{"compound": "LiNiF3", "space_group": "P1", "system": "transition: Curie", "method": "r²SCAN+rVV10 fit to orders", "Curie-Weiss temperature by the fit to orders [K]": -43}
{"compound": "Fe3VO6", "space_group": "R-3", "system": "transition: Curie", "method": "r²SCAN+U fit to orders", "Curie-Weiss temperature by the fit to orders [K]": -846, "magnon bandwidth by the fit to orders [meV]": 217, "spin-wave stiffness by the fit to orders [meV Å²]": 1127}
{"compound": "Cs4Fe4O7F2", "space_group": "P321", "system": "transition: Néel", "method": "r²SCAN fit to orders", "Curie-Weiss temperature by the fit to orders [K]": -2025, "magnon bandwidth by the fit to orders [meV]": 209, "magnon speed by the fit to orders [km/s]": 57.2}
{"compound": "Ag2ReI6", "space_group": "R-3", "system": "transition: Néel", "method": "r²SCAN+rVV10 fit to orders", "Curie-Weiss temperature by the fit to orders [K]": -222}
{"compound": "LiMnSbO4", "space_group": "P4/nmm", "system": "transition: Néel", "method": "r²SCAN+U fit to orders", "Curie-Weiss temperature by the fit to orders [K]": -713, "magnon bandwidth by the fit to orders [meV]": 35, "magnon speed by the fit to orders [km/s]": 8.8}
{"compound": "Ni2SnS4", "space_group": "Cmmm", "system": "transition: Néel", "method": "r²SCAN fit to orders", "Curie-Weiss temperature by the fit to orders [K]": -1432}
{"compound": "CsCoO2", "space_group": "I-42d", "system": "transition: Néel", "method": "r²SCAN+U fit to orders", "Curie-Weiss temperature by the fit to orders [K]": -1249, "magnon bandwidth by the fit to orders [meV]": 150, "magnon speed by the fit to orders [km/s]": 51.8}
{"compound": "Rb2Cr3S4", "space_group": "Cm", "system": "transition: Néel", "method": "r²SCAN fit to orders", "Curie-Weiss temperature by the fit to orders [K]": -1210}
{"compound": "RbKFe2O4", "space_group": "C2221", "system": "transition: Curie", "method": "r²SCAN fit to orders", "Curie-Weiss temperature by the fit to orders [K]": -2083, "magnon bandwidth by the fit to orders [meV]": 193}
{"compound": "TlCoF6", "space_group": "P-1", "system": "transition: Néel", "method": "r²SCAN+U fit to orders", "Curie-Weiss temperature by the fit to orders [K]": -34, "magnon bandwidth by the fit to orders [meV]": 4, "magnon speed by the fit to orders [km/s]": 2.3}
{"compound": "KMn3O6", "space_group": "Cm", "system": "transition: Néel", "method": "r²SCAN+U fit to orders", "Curie-Weiss temperature by the fit to orders [K]": 36, "magnon bandwidth by the fit to orders [meV]": 29, "magnon speed by the fit to orders [km/s]": 2.4}
{"compound": "zincblende CoO", "space_group": "F-43m", "system": "transition: Néel", "method": "r²SCAN fit to orders", "Curie-Weiss temperature by the fit to orders [K]": -855, "magnon bandwidth by the fit to orders [meV]": 60, "experiment": "CoO (Fm-3m): Curie-Weiss temperature -320 K"}
{"compound": "WMoF6", "space_group": "P4/mmm", "system": "transition: Néel", "method": "r²SCAN+U fit to orders", "Curie-Weiss temperature by the fit to orders [K]": -404, "magnon bandwidth by the fit to orders [meV]": 80, "magnon speed by the fit to orders [km/s]": 25.1}
{"compound": "Mn7Cl8", "space_group": "R3m", "system": "transition: Curie", "method": "r²SCAN+rVV10 fit to orders", "Curie-Weiss temperature by the fit to orders [K]": -570}
{"compound": "VTcCl6", "space_group": "P312", "method": "r²SCAN+U fit to orders", "Curie-Weiss temperature by the fit to orders [K]": -323, "mean-field Néel temperature by the fit to orders [K]": 257}
{"compound": "NiMn2(BO3)2", "space_group": "P21212", "system": "transition: Néel", "method": "r²SCAN+U fit to orders", "Curie-Weiss temperature by the fit to orders [K]": -60}
{"compound": "tetragonal perovskite KCrF3", "method": "r²SCAN+U fit to orders", "Curie-Weiss temperature by the fit to orders [K]": 133, "experiment": "Curie-Weiss temperature 2.7 K (magnetic susceptibility)"}
{"compound": "CaFe2O4", "space_group": "Cmcm", "system": "transition: Néel", "method": "r²SCAN fit to orders", "Curie-Weiss temperature by the fit to orders [K]": -707, "experiment": "CaFe2O4 (Pnma): Curie-Weiss temperature -580 K"}
{"compound": "CoF3", "space_group": "I4/mcm", "system": "transition: Néel", "method": "r²SCAN+U fit to orders", "Curie-Weiss temperature by the fit to orders [K]": -885, "magnon bandwidth by the fit to orders [meV]": 103, "magnon speed by the fit to orders [km/s]": 33.4}
{"compound": "Ba2Mn3AsP3", "space_group": "Imm2", "system": "transition: Néel", "method": "r²SCAN fit to orders", "Curie-Weiss temperature by the fit to orders [K]": -2545, "magnon bandwidth by the fit to orders [meV]": 206}
{"compound": "CsCrCl3", "space_group": "Cc", "system": "transition: Néel", "method": "r²SCAN+U fit to orders", "Curie-Weiss temperature by the fit to orders [K]": 100, "magnon bandwidth by the fit to orders [meV]": 46, "magnon speed by the fit to orders [km/s]": 5.8}
{"compound": "Al3CrO6", "space_group": "R3", "system": "transition: Néel", "method": "r²SCAN+U fit to orders", "Curie-Weiss temperature by the fit to orders [K]": -9}
{"compound": "FeVO3", "space_group": "R-3", "system": "transition: Curie", "method": "r²SCAN+U fit to orders", "Curie-Weiss temperature by the fit to orders [K]": -580, "magnon bandwidth by the fit to orders [meV]": 207, "spin-wave stiffness by the fit to orders [meV Å²]": 340}
{"compound": "TlVHBr2", "space_group": "Cmcm", "system": "transition: Néel", "method": "r²SCAN+U+rVV10 fit to orders", "Curie-Weiss temperature by the fit to orders [K]": -794, "magnon bandwidth by the fit to orders [meV]": 132, "magnon speed by the fit to orders [km/s]": 56.5}